Calculated properties

Li2MgB2(0001) (space group No. 166) | r²SCAN+rVV10 | E_surf 0.50 J/m²
SiC (space group No. 36) | DFT (r2SCAN) | ρ 3.19 g/cc | energy relative to the most stable decomposition products 34 meV per atom | E_coh 6.41 eV atom⁻¹; vs observed: SiC (phase not stated): cohesive energy 1185 kJ/mol; SiC (α (6H), P63mc): density 3.2 g/cm³
Ni4Si (space group No. 87) | DFT (r2SCAN) | K_0 237 GPa
MgMnGe (space group Pnma) | DFT (r2SCAN) | ρ 4.81 g/cc | energy relative to the most stable decomposition products 36 meV per atom | E_coh 3.21 eV atom⁻¹ | D(E_F) 0.18 per eV per atom
Sr4LaBiTe4 (space group I4/m) | DFT (r2SCAN) | computed band gap E_g 1.03 eV
bixbyite La2O3(111) | DFT (r2SCAN) | E_surf 0.75 J/m²
K2SnTeO6 (space group No. 146) | hybrid DFT (HSE06) | computed smallest direct gap 4.56 eV | ρ 4.49 g/cc | energy relative to the most stable decomposition products 7 meV per atom
ThBi2 (space group P4/nmm), (001) surface | r²SCAN+rVV10 | E_surf 0.76 J/m²